[r2SCAN with the gap of HSE06, with independent particles] BiAl(BO3)2 in R-3: highest principal long-wave refractive index = 1.98, energy of the single oscillator that stands for its dispersion = 9.3 eV
[r2SCAN+rVV10] LiBa2In7 in P-4m2, (112) surface: surface energy = 0.72 J/m²
[r2SCANh] BaCa3Ti4O12 in I4mm (remark: without LO-TO splitting): highest zone-center phonon = 836 cm⁻¹
[r2SCAN+U] Li3Ni5O10 in P1: largest atomic moment = 1.65 μB, magnetisation = 0.00 T, lead of parallel spins over the best other order = -2 meV per magnetic atom
[r²SCAN] orthorhombic In16Ni3Ca4 in #25: formation energy = -0.36 eV per atom
[r2SCAN+rVV10] tetragonal Cu2AgSbTe4 in #121: transmittance of daylight through a film 10 nm thick = 33 %, plasmonic quality −ε1/ε2 at 633 nm = 0.00, reflectance at 633 nm = 41 %, contrast of the reflectance between polarisations at 633 nm = 9 points, redness a* less yellowness b* = -8.7
[HSE06] orthorhombic Ti4Bi4SrO15 in #63: volume = 12.5 Å³ per atom
[r²SCAN] orthorhombic Ga2Ca2S5 in #61, (100) slab: surface energy = 0.54 J/m²
[r²SCAN] Y3AlN2 in P63/mmc: volume = 18.4 Å³ per atom
[r²SCAN] orthorhombic AgMgAs in #62, (211) slab: surface energy = 0.66 J/m²
[an independent-particle absorption spectrum (r2SCAN+rVV10, shifted to HSE06's gap)] In3GaO6 in R3: computed height of the onset of absorption above the band gap = 0.34 eV, birefringence at 589 nm = 0.048, refractive index at 589 nm = 2.05
[Boltzmann equation in r2SCAN, with Cu's mass set to 107.9] tetragonal GaZn2CuTe4 in #121, temperature: 300, mass of: Cu, mass: 107.9: mean lattice thermal conductivity at 300 K by the Boltzmann equation in r2SCAN, with one element's mass changed = 8.83 W/(m K), lattice thermal conductivity in its best direction at 300 K by the Boltzmann equation in r2SCAN, with one element's mass changed = 8.97 W/(m K), lattice thermal conductivity in its worst direction at 300 K by the Boltzmann equation in r2SCAN, with one element's mass changed = 8.76 W/(m K), ratio of the best direction's lattice thermal conductivity to the worst's at 300 K by the Boltzmann equation in r2SCAN, with one element's mass changed = 1.02, mean lattice thermal conductivity with one isotope of each element at 300 K by the Boltzmann equation in r2SCAN, with one element's mass changed = 9.00 W/(m K), mean width of the phonons, as a share of their frequency, at 300 K by the Boltzmann equation in r2SCAN, with one element's mass changed = 1.15 %
[r²SCAN] skutterudite Sn3Ir2Te3 in R-3, (10-11) surface: surface energy = 0.92 J/m²
[r2SCAN+rVV10] Ba2MgAs2 in Ibam, (010) surface: surface energy = 0.52 J/m²
[ensemble Monte Carlo (on r2SCAN's valleys corrected by HSE06)] tetragonal ordered Cd0.25Zn0.75S in #121, bands: hse06, direction: fastest, kelvin: 300, field: 100, length: 50: mean velocity of electrons over their first 50 nm at 100 kV/cm = 2.18 10⁷ cm/s, electron mobility along the field by Monte Carlo = 500 cm²/(V s)
[r²SCAN] hexagonal Zr2HfN in #194: volume = 17.8 Å³ per atom
[r²SCAN] trigonal Zr3Sc2N4 in #164: width of the hyperbolic range of photon energy = 0.00 eV, chroma C* = 18, lightness L* = 67, redness a* = 6, yellowness b* = 17, least plasma energy over polarisations = 2.78 eV
[HSEsol] tetragonal In2GeTe in #122: computed least direct gap = 0.49 eV, computed band gap with spin-orbit coupling = 0.29 eV, density = 5.64 g/cm³, energy above competing phases = 15 meV/atom
[r2SCAN+U, with independent particles] Ruddlesden–Popper V2Sr3O7 in #139, gap: own, wavelength: 365, period: 100, width: 30, height: 150: film's refractive index n at 365 nm = 2.57, film's extinction coefficient k at 365 nm = 1.16
[TASK] tetragonal MgCu2SiTe4 in #121: computed excess of the least direct gap over the band gap in TASK = 0.20 eV
[r²SCAN] rhombohedral RaGeO3 in #166: formation energy = -2.32 eV per atom
[at 0 K, r2SCAN] AgCdAlTe3 in Cm: largest clamped Pockels coefficient r = 7.81 pm/V, largest clamped n³r over the permittivity along the field = 16.40 pm/V, clamped n³r in the best direction = 168.05 pm/V
[r2SCAN+rVV10] orthorhombic AlGa2N3 in #44, (010) slab: ionization energy = 6.08 eV
[Boltzmann equation in r2SCAN+rVV10] tetragonal Ga2AgAsSe2 in #119, temperature: 300, grain: 1: mean lattice thermal conductivity at 300 K by the Boltzmann equation in r2SCAN = 1.71 W/(m K), lattice thermal conductivity in its worst direction at 300 K by the Boltzmann equation in r2SCAN = 0.73 W/(m K), ratio of the best direction's lattice thermal conductivity to the worst's at 300 K by the Boltzmann equation in r2SCAN = 3.01, mean width of the phonons, as a share of their frequency, at 300 K by the Boltzmann equation in r2SCAN = 3.90 %, share of the lattice thermal conductivity that is tunnelling between modes at 300 K by the Boltzmann equation in r2SCAN = 6.55 %, mean lattice thermal conductivity in grains of 1 nm at 300 K by the Boltzmann equation in r2SCAN = 0.413 W/(m K)